Calculated properties

| Crystal | Theory | Remark | Result |
|---|---|---|---|
| Ir(111) on a Li₃PO₄(110) (lithiophosphate type) substrate | r2SCAN+rVV10 | this method failed a lab check: a work of adhesion's change between two substrates | work of separation 0.700 J/m²; work of adhesion (at most twice the metal's surface energy) 0.698 J/m²; contact angle 139 degrees |
| tetragonal TaRu(101)/cubic GaP(110) interface | r2SCAN+rVV10 | this method failed a lab check: work of separation | work of separation 2.78 J/m² |
| Fm-3m Li2S(110) on I-42d CuGaSe2(110) | r2SCAN+rVV10 | - | work of separation 1.07 J/m²; shortest distance across 2.31 Å; interface dipole -1.31 eV |
| cubic NiSi₂(111)/cubic BP(111)A interface, lattice match 3 | r2SCAN+rVV10 | this method failed a lab check: work of separation | work of separation 2.78 J/m² |